Computed values

- monoclinic AgCuP4 in Pc: DFT (r2SCAN) calculated VBM–CBM gap 0.9 eV
- orthorhombic NbAl2LiN4 in Pmn21: hybrid DFT (HSE06) calculated VBM–CBM gap 4.2 eV
- cubic BiPtTh in F-43m: r2SCAN+rVV10 calculated VBM–CBM gap 0.0 eV
- cubic Zn4SeS3 in P-43m: an optimally tuned hybrid with spin-orbit coupling calculated VBM–CBM gap 3.5 eV
- MgAs4 in P41212: hybrid DFT (HSE06) calculated VBM–CBM gap 1.5 eV
- arsenopyrite-type OsAsS: hybrid DFT (HSE06) calculated VBM–CBM gap 1.9 eV; vs measured: band gap 1.3 eV
- trigonal CaLi2Te2 in P-3m1: r2SCANh calculated VBM–CBM gap 3.4 eV
- normal spinel magnesium orthostannate: DFT (r2SCAN) calculated VBM–CBM gap 2.7 eV
- cubic ZnMg3O4 in Pm-3m: DD-r2SCANH with spin-orbit coupling calculated VBM–CBM gap 5.9 eV
- monoclinic ScY2TlK2S6 in C2/m: B3LYP calculated VBM–CBM gap 3.4 eV
- tetragonal CaO2 (calcium peroxide) in I4/mmm: r2SCANh calculated VBM–CBM gap 4.6 eV
- cubic Hf3Ag4S8 in P213: hybrid DFT (HSE06) calculated VBM–CBM gap 2.2 eV
- hexagonal Zr3O in P6322: DFT (r2SCAN) calculated VBM–CBM gap 0.0 eV
- trigonal Ac2O3 (actinium oxide) in P-3m1: hybrid DFT (HSE06) calculated VBM–CBM gap 4.9 eV
- monoclinic TiCr2O5 in C2/c: hybrid DFT (HSE06) calculated VBM–CBM gap 3.2 eV
- trigonal HgMg2Se3 in P3m1: TASK calculated VBM–CBM gap 1.6 eV
- orthorhombic Al6Au2Pt in Immm: DFT (PBEsol) calculated VBM–CBM gap 0.0 eV
- trigonal CdGeTe2 in P3m1: an optimally tuned hybrid with spin-orbit coupling calculated VBM–CBM gap 1.4 eV
- orthorhombic Cs3SbTe4 in Pnma: hybrid DFT (HSE06) calculated VBM–CBM gap 1.4 eV
- trigonal Rb3ScP2O8 in P-3m1: DFT (r2SCAN) calculated VBM–CBM gap 4.8 eV
- Ca2OCl2 in P21/c: GW (G0W0@r2SCAN) calculated VBM–CBM gap 6.8 eV
- brookite titanium dioxide: hybrid DFT (HSE06) calculated VBM–CBM gap 3.9 eV; vs measured: band gap 3.0 eV (brookite)
- cubic Co7Mn in Im-3m: DFT (r2SCAN) calculated VBM–CBM gap 0.0 eV
- monoclinic BiSr4O7 in P21: hybrid DFT (HSE06) calculated VBM–CBM gap 2.4 eV